Computed values

Compound, Symmetry, Case, Functional, Remark, Result
Ni2Si, Pnma, "Ge migration by the vacancy mechanism, on Ni's site, paired with a vacancy of Ni, axes b < a < c, rich limits set by the pure elements or spontaneous vacancies, ignoring other compounds", RPBE on r2SCAN geometries, the same calculation in r2SCAN missed its lab check; diffusion in real samples may be far faster, activation energy of diffusion with equilibrium vacancies (Ni-rich) 1.84 eV; activation energy of diffusion with equilibrium vacancies (Si-rich) 1.07 eV
gaseous Cr(C13H14)(CO)3 (C13H14 has SMILES C=CCC1C(C)=Cc2ccccc21), -, "from the crystal with space group P21/c, 4 formula units per primitive cell", rev-vdW-DF2, -, dipole moment 6.63 D; mean Cr-C bond length 2.090 Å
"H atom transfer from adsorbed CH₂NH to the Al-terminated Ni₂Al₃(10-11) surface, leaving CH₂N*", -, -, rev-vdW-DF2, not checked against measurements, reaction energy (each species adsorbed separately) -0.05 eV
the second transition state in the aqueous cleavage of the Sn-O bond of Sn(OH)3-OSn(OH)3 (a cluster model of SnO2) by HF, -, "6 further explicit waters, etchant at 1 mol/L, a path on which the metal first binds the new group; at this point: 2 H transfers", B3LYP-D4/C-PCM, -, Sn-O distance (bond to the leaving group) 2.225 Å; magnitude of the imaginary frequency 595 cm-1
monoclinic hafnium oxide, P2₁/c, "Zr–vacancy complex (Zr_Hf–V_O), charge -1, spin 1/2, on the O site with 4 Hf at a mean 2.20 Å, about C1 symmetry, nucleus: Zr with 6 O at 2.12 to 2.28 Å, part of the defect and with the most spin", DD-PBE0 on HSE06 geometries, not checked against measurements, quadrupole coupling eQVzz/h of ⁹¹Zr -24.8 MHz
(0001) face of beta-Si₃N₄ carrying 6.0 NH₂ sites and 6.0 NH sites per nm², -, "band of the skeletal bend at CH bonded to two C (the 3rd highest in wavenumber of 3 such; one mode per cell) at the reacting site after the step N-H* + SiPh(OMe)3 → N-SiPh(OMe)2* + MeOH, cell covering 1.5 square nanometres", DFT-PBEsol, "such values missed their lab check in r2SCAN+rVV10; the product may have lower forms; less sure, as it couples to atoms that were held", harmonic wavenumber 384 cm-1
"Ir_Ti in C49-TiSi₂(021) (Si termination, site depth 4.2 Å)", -, a < c < b axis convention, rev-vdW-DF2, this method missed its lab check on pure metals; the real surface would probably be partly covered by its own adatoms, "substitution energy (Ir taken from solid Ir, Ti returned to solid Ti) 2.18 eV; segregation energy (from the like site 4.5 Å deep, negative if this site is favored) -0.03 eV"
rhombohedral Bi2Se3, R-3m, "Fe on Bi's site, with the pure elements as reservoirs", r2SCAN+rVV10 with HSE06 band edges, not checked against measurements, formation energy with Fermi level in mid gap 0.74 eV; most stable charge with Fermi level in mid gap 0.00 e